First-principles data

## NiAs-type SnCu, sheared by +1.5% between the [0001] and [11-20] axes
PET-OMAD-S (machine-learned potential) results
E_strain: 0.605 meV atom⁻¹
shear component of the stress tensor: 0.701 GPa

## Au2 Fe1 Rh1 (space group I-4m2), at a pressure of 4 GPa
rev-vdW-DF2 results
net magnetic moment μ: 0.96 μB per atom

## Br3 H4 N1 Sn1 (space group R3)
r2SCAN results
enthalpy of formation: -0.71 eV atom⁻¹

## Al3 As5 In3 P1 (space group P3m1)
M08-HX results
calculated bandgap energy: 3.88 eV

## La1 Na1 Pb1 Se1 Te2 (space group Cmcm)
r2SCAN results
lowest zone-center optical phonon frequency (negative if imaginary): -43.11 1/cm

## WC-type zirconium monotelluride
r²SCAN+rVV10 results
density of states within about 0.4 eV of the Fermi energy: 0.225 states/eV per atom

## Hf6 In3 Nb2 W1 (space group Cmmm)
r2SCAN results
density of states within about 0.4 eV of the Fermi energy: 0.743 states/eV per atom
G_Hill: 59.42 GPa
Young's modulus (Voigt–Reuss–Hill average): 153.6 GPa
ν_H: 0.292
v_L (polycrystal): 4.105 km/s
shear sound speed (polycrystalline): 2.225 km/s

## Se1 Ta1 Te3 Zr1 (space group P3m1), under biaxial strain of +1% in the (0001) plane
vdW-DF3-opt2 results
density of states within about 0.2 eV of the Fermi energy: 0.533 states/eV per atom
E_strain: 1.475 meV atom⁻¹
mean in-plane stress σ_∥ (positive = tensile): 1.000 GPa

## ordered Hf0.5Zr0.5S2 (space group C2/m), -4.5% strain along [010], no Poisson relaxation
rev-vdW-DF2 results
calculated bandgap energy: 0.30 eV

## Hg1 O6 Si2 Zn1 (space group R3)
HSE06 results
calculated bandgap energy: 3.70 eV

## Ta3NiPt (space group Fmm2)
PBEsol+DMFT results
maximum dynamically screened moment of a d shell in the paramagnetic state: 0.042 Bohr magnetons
maximum equal-time d-shell moment: 1.034 Bohr magnetons
mass enhancement m*/m: 1.052

## Hf1 Nb5 (space group C2/m)
r2SCAN results
density of states within about 0.2 eV of the Fermi energy: 1.440 states/eV per atom